rhombohedral CuHoGeCl6 (R3) / r²SCAN / theoretical density 3.60 g cm⁻³ / E_compound − E_competing phases 77 meV/atom